DFT results

| crystal | system | theory | minimum adsorbate–surface Rh–Si distance [Å] | minimum adsorbate–surface C–Si distance [Å] | longest Rh–C bond in the adsorbed species [Å] | C–C bond distance in the adsorbate [Å] | internal C-O bond length of the adsorbate [Å] |
|---|---|---|---|---|---|---|---|
| Rh(CH₂CHCH₂)(CO) adsorbate on RhSi(011) in the MnP structure type (axis setting b < a < c), Si-terminated and precovered with 15.2 Si atoms per nm² | A = 1.58 nm² | rev-vdW-DF2 | 2.36 | 1.92 | 2.29 | 1.54 | 1.16 |